With a mean-field microkinetic model on r2SCAN+rVV10//rev-vdW-DF2 (worse than guessing on published processes), we obtain for molybdenum thermal ALD on Mo(110), precursor MoO2F2, second reactant CH3CH2I, third reactant H2 (doses: 10 Pa for 2 s then 100 Pa for 10 s then 100 Pa for 10 s, with 5 s purges) (remark: this model missed its lab check; saturation is unsure, as dense layers rebuild the surface; no growth of Mo; that may be false, as this functional puts deposition too far uphill) a net Mo atom uptake per ALD cycle at 100 °C of 0.00 atoms/nm² and a net Mo atom uptake per ALD cycle at 200 °C of 0.00 atoms/nm².